First-principles data

Task: estimate the rev-vdW-DF2 result for the reaction HCOOH* → HCOO* + H* on Ir(111) precovered with 7.8 CO per nm² (1.03 nm² cell) (remark: the layer rearranges into a higher form than its reference, and a lower one may exist).
Answer: O-H distance in the transition state (breaking bond) 1.51 Å, magnitude of the transition state's imaginary frequency (rigid slab) 369 cm-1, net Bader charge on the adsorbate in the transition state -0.31 e and zero-point correction to the forward barrier -0.17 eV

Task: estimate the rev-vdW-DF2 result for the Langmuir–Hinshelwood step HCOOH* + O* → HCOO* + OH* on the (10-15) surface of Ru precovered with 8.9 O per nm² (1.35 nm² cell) (remark: the layer rearranges into a higher form than its reference, and a lower one may exist; the search may have missed a lower arrangement of the layer).
Answer: O-H distance in the transition state (breaking bond) 1.33 Å, H-O distance in the transition state (forming bond) 1.13 Å, magnitude of the transition state's imaginary frequency (rigid slab) 341 cm-1 and net Bader charge on the adsorbate in the transition state -0.88 e

Task: estimate the rev-vdW-DF2 result for CH3OH* dissociation to CH3O* + H* on the Ti5Si3(0001) surface exposing both Si and Ti (remark: the program warned about an electronic state; the saddle is mainly another motion than the bond's breaking).
Answer: O-H distance in the transition state (breaking bond) 1.03 Å, magnitude of the transition state's imaginary frequency (rigid slab) 59 cm-1, net Bader charge on the adsorbate in the transition state -0.18 e and zero-point correction to the forward barrier -0.09 eV

Q: What does rev-vdW-DF2 give for the surface reaction H2O2_ads → OOH_ads + H_ads on Rh(111) with 3.0 × 10¹⁴ cm⁻² of preadsorbed CH2CHCH2 (1.01 nm² cell) (remark: a reactant or product has no intact minimum)?
A: The O-H distance in the transition state (breaking bond) is 1.48 Å, the magnitude of the transition state's imaginary frequency (rigid slab) is 559 cm-1, the net Bader charge on the adsorbate in the transition state is -0.35 e and the zero-point correction to the forward barrier is -0.19 eV.

Q: What does rev-vdW-DF2 give for CH3OH(ads) → CH3O(ads) + H(ads) on Al/Cu-terminated θ-CuAl2(101)?
A: The O-H distance in the transition state (breaking bond) is 1.38 Å, the magnitude of the transition state's imaginary frequency (rigid slab) is 1126 cm-1, the net Bader charge on the adsorbate in the transition state is -0.63 e and the zero-point correction to the forward barrier is -0.20 eV.

Task: estimate the rev-vdW-DF2 result for the Langmuir–Hinshelwood step H2O* + Cl* → HCl* + OH* on the (110) surface of Mo precovered with 5.3 Cl per nm² (1.12 nm² cell) (remark: the saddle has no imaginary mode on a rigid slab; the layer rearranges into a higher form than its reference, and a lower one may exist).
Answer: O-H distance in the transition state (breaking bond) 2.17 Å, H-Cl distance in the transition state (forming bond) 1.32 Å, net Bader charge on the adsorbate in the transition state -0.60 e and zero-point correction to the forward barrier -0.11 eV